First-principles data

OH/H-terminated Si(100)-(2×1) (one of each per dimer, all OH on the same side of the row) after replacement of 2.5 OH per nm² by F, recoil ejection of F from the surface, T = 0 K, cell area A = 1.18 nm², outward recoil ⊥ surface, F bound to 1 surface Si, height −0.60 Å relative to the topmost atom / r2SCAN molecular dynamics (remark: this method missed its lab check on differences between elements' cohesive energies) / threshold recoil energy E_th: 6.70 eV / threshold recoil energy divided by the unrelaxed removal energy: 1.16